Calculated properties

monoclinic HfO<sub>2</sub> (P2<sub>1</sub>/c), Li replacing Hf, net spin 0 μB at charge -1 and 1 μB at charge -2, in a metastable form at charge -2 / DD-r2SCAN (remark: one charge is never the lowest (negative U); the carrier changes its orbital on the way; one vibration describes it poorly; the host also self-traps holes; such barriers missed their lab check, and real ones can be far lower) / classical hole capture barrier at charge -2 from the configuration coordinate diagram 0.40 eV